Task: estimate the r²SCAN with spin–orbit coupling result for holes in rock-salt ScBi in Fm-3m (remark: The undoped crystal's own electrons and holes change the coefficient by 10 μV/K or more up to 10²¹ per cm³ at 300 K, up to 10²¹ at 600 K and up to 10²¹ at 900 K, and the second set's often at heavier doping and lower temperature too. Those values, of which some even have their sign reversed, hang on the overlap, and on giving electrons and holes the same relaxation time. r2SCAN can close a real gap. HSE06 gives these bands no gap).
Answer: thermoelectric power (TEP) at 900 K with doping of 1e+18 per cubic centimetre -16 μV/K, thermoelectric power (TEP) at 900 K with doping of 1e+19 per cubic centimetre -15 μV/K, thermoelectric power (TEP) at 900 K with doping of 1e+20 per cubic centimetre -15 μV/K and thermoelectric power (TEP) at 900 K with doping of 1e+21 per cubic centimetre -6 μV/K

Task: estimate the r²SCAN with spin–orbit coupling result for holes in the valence band of TlC6OF5 in P-1 (remark: The holes are so heavy that they may hop rather than move in bands, which the calculation assumes).
Answer: thermoelectric power (TEP) at 900 K with doping of 1e+18 per cubic centimetre 776 μV/K, thermoelectric power (TEP) at 900 K with doping of 1e+19 per cubic centimetre 577 μV/K, thermoelectric power (TEP) at 900 K with doping of 1e+20 per cubic centimetre 379 μV/K and thermoelectric power (TEP) at 900 K with doping of 1e+21 per cubic centimetre 179 μV/K

Q: What does r²SCAN with spin–orbit coupling give for holes in the valence band of Ba2ZnAs2 in Ibam (remark: The undoped crystal's own electrons and holes change the coefficient by 10 μV/K or more up to 10¹⁹ per cm³ at 900 K, and the second set's often at heavier doping and lower temperature too. Those values hang on the gap, and on giving electrons and holes the same relaxation time. r2SCAN usually makes a gap too narrow. HSE06 gives these bands a gap of 1.11 eV)?
A: The thermoelectric power (TEP) at 900 K with doping of 1e+18 per cubic centimetre is 288 μV/K, the thermoelectric power (TEP) at 900 K with doping of 1e+19 per cubic centimetre is 523 μV/K, the thermoelectric power (TEP) at 900 K with doping of 1e+20 per cubic centimetre is 339 μV/K and the thermoelectric power (TEP) at 900 K with doping of 1e+21 per cubic centimetre is 143 μV/K.

Task: estimate the r²SCAN with spin–orbit coupling result for holes in the valence band of germanium(IV) oxide in Ama2 (remark: The holes are so heavy that they may hop rather than move in bands, which the calculation assumes).
Answer: thermoelectric power (TEP) at 900 K with doping of 1e+18 per cubic centimetre 917 μV/K, thermoelectric power (TEP) at 900 K with doping of 1e+19 per cubic centimetre 718 μV/K, thermoelectric power (TEP) at 900 K with doping of 1e+20 per cubic centimetre 520 μV/K and thermoelectric power (TEP) at 900 K with doping of 1e+21 per cubic centimetre 323 μV/K

Task: estimate the r²SCAN with spin–orbit coupling result for holes in Zn5Se4S in R3m.
Answer: thermoelectric power (TEP) at 900 K with doping of 1e+18 per cubic centimetre 646 μV/K, thermoelectric power (TEP) at 900 K with doping of 1e+19 per cubic centimetre 449 μV/K, thermoelectric power (TEP) at 900 K with doping of 1e+20 per cubic centimetre 263 μV/K and thermoelectric power (TEP) at 900 K with doping of 1e+21 per cubic centimetre 128 μV/K

Q: What does HSE06 with spin–orbit coupling give for electrons in Ca[B(OH)4]2·2H2O in P2/c?
A: The thermoelectric power (TEP) at 900 K with doping of 1e+18 per cubic centimetre is -559 μV/K, the thermoelectric power (TEP) at 900 K with doping of 1e+19 per cubic centimetre is -362 μV/K and the thermoelectric power (TEP) at 900 K with doping of 1e+20 per cubic centimetre is -176 μV/K.

Task: estimate the HSE06 with spin–orbit coupling result for holes in the valence band of yttrium disulfide in C2/m.
Answer: thermoelectric power (TEP) at 900 K with doping of 1e+18 per cubic centimetre 762 μV/K, thermoelectric power (TEP) at 900 K with doping of 1e+19 per cubic centimetre 564 μV/K, thermoelectric power (TEP) at 900 K with doping of 1e+20 per cubic centimetre 368 μV/K and thermoelectric power (TEP) at 900 K with doping of 1e+21 per cubic centimetre 186 μV/K

Task: estimate the HSE06 with spin–orbit coupling result for holes in the valence band of Bi2Ge2O7 in C2/m.
Answer: thermoelectric power (TEP) at 900 K with doping of 1e+18 per cubic centimetre 716 μV/K, thermoelectric power (TEP) at 900 K with doping of 1e+19 per cubic centimetre 518 μV/K, thermoelectric power (TEP) at 900 K with doping of 1e+20 per cubic centimetre 322 μV/K and thermoelectric power (TEP) at 900 K with doping of 1e+21 per cubic centimetre 141 μV/K

Q: What does HSE06 with spin–orbit coupling give for n-type carriers in barium silicide in P4_332?
A: The thermoelectric power (TEP) at 900 K with doping of 1e+18 per cubic centimetre is 150 μV/K, the thermoelectric power (TEP) at 900 K with doping of 1e+19 per cubic centimetre is 109 μV/K, the thermoelectric power (TEP) at 900 K with doping of 1e+20 per cubic centimetre is -211 μV/K and the thermoelectric power (TEP) at 900 K with doping of 1e+21 per cubic centimetre is -162 μV/K.

Task: estimate the HSE06 with spin–orbit coupling result for holes in the valence band of BiAlO3 in Pmc2_1.
Answer: thermoelectric power (TEP) at 900 K with doping of 1e+18 per cubic centimetre 647 μV/K, thermoelectric power (TEP) at 900 K with doping of 1e+19 per cubic centimetre 450 μV/K, thermoelectric power (TEP) at 900 K with doping of 1e+20 per cubic centimetre 267 μV/K and thermoelectric power (TEP) at 900 K with doping of 1e+21 per cubic centimetre 147 μV/K

Q: What does HSE06 with spin–orbit coupling give for holes in the valence band of Bi2ZnPdO6 in R3?
A: The thermoelectric power (TEP) at 900 K with doping of 1e+18 per cubic centimetre is 817 μV/K, the thermoelectric power (TEP) at 900 K with doping of 1e+19 per cubic centimetre is 619 μV/K, the thermoelectric power (TEP) at 900 K with doping of 1e+20 per cubic centimetre is 421 μV/K and the thermoelectric power (TEP) at 900 K with doping of 1e+21 per cubic centimetre is 229 μV/K.

Q: What does r²SCAN with spin–orbit coupling give for holes in the valence band of LaPdScTe3 in P2_1/m (remark: The undoped crystal's own electrons and holes change the coefficient by 10 μV/K or more up to 10²⁰ per cm³ at 300 K, up to 10²⁰ at 600 K and up to 10²⁰ at 900 K, and the second set's often at heavier doping and lower temperature too. Those values, of which some even have their sign reversed, hang on the overlap, and on giving electrons and holes the same relaxation time. r2SCAN can close a real gap. HSE06 gives these bands no gap)?
A: The thermoelectric power (TEP) at 900 K with doping of 1e+18 per cubic centimetre is -25 μV/K, the thermoelectric power (TEP) at 900 K with doping of 1e+19 per cubic centimetre is -23 μV/K, the thermoelectric power (TEP) at 900 K with doping of 1e+20 per cubic centimetre is -1 μV/K and the thermoelectric power (TEP) at 900 K with doping of 1e+21 per cubic centimetre is 38 μV/K.